DFT results

compound & space group & system & method & isotropic ¹⁴N hyperfine coupling a [MHz] & axial ¹⁴N hyperfine coupling b (A∥ = a + 2b) [MHz] & quadrupole coupling eQVzz/h of ¹⁴N [MHz] & net spin on the atom (in its Voronoi cell) [electrons] \\
\hline
wurtzite AlN & P63mc & Os on Al's site, charge -1, spin 1, about C3v symmetry, nucleus: N with 3 Al at 1.82 to 1.85 Å and 1 Os at 2.12 Å, 2.12 Å from the atom with the most spin, mean of 3 alike & DD-PBE0 on HSE06 geometries & 2.11 & -1.42 & 1.28 & 0.116 \\